Computed values

| Compound | Case | Theory | Remark | (+2/+1) charge transition level above the VBM of orthorhombic Hf₀.₅Zr₀.₅O₂ [eV] | (+1/0) charge transition level above the VBM of orthorhombic Hf₀.₅Zr₀.₅O₂ [eV] |
|---|---|---|---|---|---|
| V_O near the orthorhombic Hf₀.₅Zr₀.₅O₂(100)/amorphous SiO₂ interface | 3.0 Å from interface 1 in a-SiO₂, coordinated by 2 Si | TASK | one site in one model; a metastable level in HSE06; the same calculation in HSE06 missed its lab check | 1.85 | 1.94 |